Computed values

r2SCAN meta-GGA gives the (10-10) surface of BaIr2O6 (P-31m) (ending in half a plane of Ir over half a plane of O, half a plane of O, half a plane of Ir and BaO2) a surface energy per unit area of 1.07 J m-2.
r2SCAN meta-GGA gives the W5Si3-type pentavanadium trisilicide(101) surface (outermost layer V, subsurface Si) a surface energy per unit area of 2.45 J m-2.
r2SCAN meta-GGA gives the monoclinic FeMn2Sr8N8(110) surface (C2/m) (outermost layer Sr, subsurface N) a surface energy per unit area of 0.80 J m-2.
r2SCAN meta-GGA predicts that the orthorhombic cobalt antimony sulfide(001) surface (Pbca) (outermost layer S, subsurface Co) has a surface energy per unit area of 0.79 J m-2.
r2SCAN meta-GGA predicts that the (310) surface of B2 TiPt (Pm-3m) (ending in TiPt over TiPt) has a surface energy per unit area of 1.66 J m-2.
r2SCAN meta-GGA gives the tetragonal yttrium dicarbide(101) surface (outermost layer half a layer of Y, subsurface C) a surface energy per unit area of 1.90 J m-2.
r2SCAN meta-GGA predicts that the cubic Rh2Y(111) surface (Fd-3m) (outermost layer half a layer of Rh, subsurface Y) has a surface energy per unit area of 1.95 J m-2.
r2SCAN meta-GGA predicts that the (100) surface of Sc3Se4 (C2/m) (ending in half a plane of Sc over 2 Se) has a surface energy per unit area of 0.78 J m-2.
r2SCAN meta-GGA predicts that the monoclinic IrInBa2O6(001) surface (C2/m) (outermost layer half a layer of In, subsurface O) has a surface energy per unit area of 0.97 J m-2.
r2SCAN meta-GGA gives the hexagonal Ga2Mg(10-12) surface (P63/mmc) (outermost layer Ga, subsurface Ga and 2 Mg) a surface energy per unit area of 0.83 J m-2.
r2SCAN meta-GGA predicts that the (11-20) surface of AgIrF6 (R-3) (ending in F over F) has a surface energy per unit area of 0.22 J m-2.
r2SCAN meta-GGA gives the tetragonal CdHo2Ge2(100) surface (P4/mbm) (outermost layer half a layer of Cd, subsurface Ge) a surface energy per unit area of 1.18 J m-2.
r2SCAN meta-GGA gives the (0001) surface of Zr2Fe3Ge (P63/mmc) (ending in half a plane of Ge over Zr) a surface energy per unit area of 2.25 J m-2.
r2SCAN meta-GGA gives the orthorhombic PdLa(010) surface (Cmcm) (outermost layer La, subsurface Pd) a surface energy per unit area of 0.76 J m-2.
r2SCAN meta-GGA gives the ThCr2Si2-type Ru2BaAs2(001) surface (outermost layer half a layer of Ba, subsurface As) a surface energy per unit area of 0.69 J m-2.
r2SCAN+U gives the trigonal CrLaTeO6(0001) surface (P-31c) (outermost layer half a layer of La, subsurface 3 O) a surface energy per unit area of 1.41 J m-2.
r2SCAN meta-GGA gives the rhombohedral tungsten(VI) oxide(11-20) surface (R-3c) (outermost layer half a layer of W, subsurface O) a surface energy per unit area of 0.67 J m-2.
r2SCAN+rVV10 gives the monoclinic NbS4(10-1) surface (C2/c) (outermost layer S, subsurface 2 S and S) a surface energy per unit area of 0.18 J m-2.
r2SCAN meta-GGA gives the trigonal ordered ZnSe0.5S0.5(11-20) surface (P3m1) (outermost layer Zn2SeS, subsurface Zn2SeS) a surface energy per unit area of 0.40 J m-2.
r2SCAN meta-GGA gives the monoclinic gallium(III) sulfide(010) surface (outermost layer Ga, subsurface GaS3) a surface energy per unit area of 0.44 J m-2.
r2SCAN meta-GGA gives the orthorhombic sodium triniobate(011) surface (Ibam) (outermost layer O, subsurface O and 2 O) a surface energy per unit area of 0.91 J m-2.
r2SCAN meta-GGA predicts that the orthorhombic Ga6Cr2Zr3(011) surface (Pmmn) (outermost layer half a layer of Cr, subsurface Ga) has a surface energy per unit area of 1.57 J m-2.
r2SCAN meta-GGA predicts that the (111) surface of Ca2GaNbO6 (C2/m) (ending in 2 O over O) has a surface energy per unit area of 1.31 J m-2.
r2SCAN+rVV10 gives the trigonal AlSiSe3(10-13) surface (P-31m) (outermost layer Se, subsurface Se, half a layer of Si, Se, Al, Se and Se) a surface energy per unit area of 0.30 J m-2.